First-principles data

crystal & case & method & remark & result \\
\hline
(100)-oriented Si$_{0.5}$Ge$_{0.5}$ with a 2×1 surface whose dimer atoms each carry one F & etch step H(g) → H (on the site's neighbour Si), with the surface's Ge-Si parted (the first reaction of H• near the Si-Si back bond of (*GeF)(*Si)2SiF), near the site: one Si that starts bonded to Si at 2.35, Ge at 2.40, Ge at 2.40 and Ge at 2.40 Å, 1.22 nm² cell & r²SCAN+rVV10 & not checked against measurements; one random arrangement of the alloy & reaction energy from separated reactants to product -1.25 eV \\
surface site with coordination number 5 on α-AlF$_3$(01$\bar{1}$2) & ligand transfer F* + SiHCl(CH3)2 → Cl* + SiHF(CH3)2, which hands Cl to a top Al atom (originally bonded to 5 F), 1.92 nm² cell & RPBE//r²SCAN+rVV10 & not checked against measurements; the ligand ends on another atom & reaction energy from the deepest bound state found to the separated products 0.64 eV \\
reaction COH* → OH* + C* on Al/Cu-terminated η2-CuAl(001) (axes b < c < a) & - & rev-vdW-DF2 & not checked against measurements & reaction energy E$_{rxn}$, non-interacting separate adsorbates -1.59 eV \\
reaction Si3H8* → SiH3SiH2* + SiH3* on Si-terminated PtSi(011) (axes b < a < c) precovered with 6.3 Cl per nm² & 1.58 nm² cell & r²SCAN+rVV10//rev-vdW-DF2 & not checked against measurements; the surface itself rearranges & reaction energy E$_{rxn}$, non-interacting separate adsorbates -0.14 eV \\
dissociation of adsorbed Pt(cyclo[CCHCHCHCH])(CH$_3$)$_3$ into Pt(CH$_3$)$_3$* and cyclo[CCHCHCHCH]* on Pt(111) & - & r²SCAN+rVV10//rev-vdW-DF2 & this method puts whole depositions too far uphill; an adsorbate's ring lies on the surface, and has nearly left its metal; a pose with a barely broken bond is lower & reaction energy E$_{rxn}$, non-interacting separate adsorbates -0.11 eV \\
CoCl$_2$* → CoCl* + Cl* on Si-terminated CoSi$_2$(111) with 16.1 Si/nm² preadsorbed & 1.12 nm² cell & r²SCAN+rVV10//rev-vdW-DF2 & this method puts whole depositions too far uphill; it may split as it lands & reaction energy E$_{rxn}$, non-interacting separate adsorbates -0.18 eV \\
H loss from SiH$_3$Cl* to give SiH$_2$Cl* and H* on the Si-terminated (10$\bar{1}$2) facet of NbSi$_2$ already carrying 6.5 Br adatoms per nm² & 1.53 nm² cell & r²SCAN+rVV10//rev-vdW-DF2 & not checked against measurements; the surface itself rearranges & reaction energy E$_{rxn}$, non-interacting separate adsorbates 0.04 eV \\
HfHF(a) → HfF(a) + H(a) on HfN(100)-Hf/N & - & rev-vdW-DF2 & this method puts whole depositions too far uphill & reaction energy E$_{rxn}$, non-interacting separate adsorbates 0.99 eV \\
the reaction C2H4* → CH2CH* + H* on Al/Cu-terminated θ-CuAl2(101) & - & r²SCAN+rVV10//rev-vdW-DF2 & not checked against measurements & reaction energy E$_{rxn}$, non-interacting separate adsorbates -0.29 eV \\
clean (10$\bar{1}$0)-oriented InN surface & reaction SiH2Cl2(g) → SiH2Cl* + Cl* (dissociative adsorption; SiH2Cl goes to the N atom and Cl to the In atom) at two bonded surface atoms (bare In and bare N), 1.61 nm² cell & rev-vdW-DF2//r²SCAN+rVV10 & not checked against measurements & reaction energy relative to the separated reactants -2.88 eV \\
Y$_2$Si$_2$O$_7$ glass & reaction Y-O + NH3 → Y-NH2 + H-O of one molecule with one Y-O bond, at one 2.37 Å bond picked as typical, with the attacked Y bonded to 7 O, and the leaving O to 1 Si and 2 Y at angles of 87° and 129° to the bond & PBE0-D3(BJ) on r²SCAN+rVV10 geometries & the same calculation in r2SCAN+rVV10 missed its lab check on reaction energies; a learned potential made the glass; other bonds change too; the search is unsure in glasses with a metal; the attacked bond doesn't fully break & energy of the product minus that of the free molecule plus the empty glass 1.88 eV \\
otherwise uncovered AlN(10$\bar{1}$0) & reaction In(CH3)2* + H* → InCH3* + CH4(g) (elimination from an adsorbed fragment; the group's CH3 leaves with the other site's H) at two bonded surface atoms (Al-H and N-In(CH3)2), 1.23 nm² cell & HSE06-D3(BJ)//r²SCAN+rVV10 & not checked against measurements; other bonds change too; the surface rearranged as it relaxed & reaction energy to the separated products -0.35 eV; ΔE$_r$ to the adsorbed state, before desorption -0.79 eV; desorption energy of the gaseous byproduct 0.44 eV \\
reaction Ru(acac)2(CO)2* + O* → Ru(acac)2(CO)* + CO2* on Ru(10-15) & acac: acetylacetonate & rev-vdW-DF2 & this method puts whole depositions too far uphill & reaction energy E$_{rxn}$, non-interacting separate adsorbates -1.27 eV \\
the reaction NH2* → NH* + H* on Ir(100) & - & r²SCAN+rVV10//rev-vdW-DF2 & not checked against measurements & reaction energy E$_{rxn}$, non-interacting separate adsorbates 0.10 eV \\
cleavage of hydrogen from surface-bound CH$_3$NH$_2$, with CH$_2$NH$_2$ and H both staying adsorbed, on Ni$_2$Al$_3$(10$\bar{1}$1) terminated by aluminum & - & RPBE//rev-vdW-DF2 & not checked against measurements & reaction energy E$_{rxn}$, non-interacting separate adsorbates -0.36 eV \\
Si$_3$H$_8$* → SiH$_3$SiH$_2$* + SiH$_3$* on Si/TaSi$_2$(10$\bar{1}$2) (Si-terminated substrate, 11.8 added Si/nm²) & 1.53 nm² cell & RPBE//rev-vdW-DF2 & not checked against measurements & reaction energy E$_{rxn}$, non-interacting separate adsorbates -1.57 eV \\